Simulation summary

When a (010)-oriented Sn2Ge3Se4Te surface (#8) (4.1 Å slab) is calculated with r2SCAN meta-GGA, the computed Eg is 1.19 eV.

When Ca_{Mg} in wurtzite MgSe (#186) (on 1 of 18 sublattice sites) is calculated with GW (G₀W₀@r²SCAN), the computed largest energy gap near the Fermi level is 4.285 eV and the computed energy of the lowest unoccupied state relative to the highest occupied state is 4.285 eV. Experiment gives undoped MgSe (zinc blende, F-43m) a band gap of 4.05 eV (300 K).